Computed values

At the hybrid DFT (HSE06) level, BaGa2SiSe6 (P1) shows a lattice thermal conductivity along the most conductive direction at 300 K from the Boltzmann transport equation with HSE06 of 0.63 W/(m·K).